DFT results

Calculations on VMoGe4 in No. 65 (1 + 1 superlattice) with DFT (r2SCAN) yield an average nearest-neighbor distance around V (CN = 10) of 2.694 angstrom.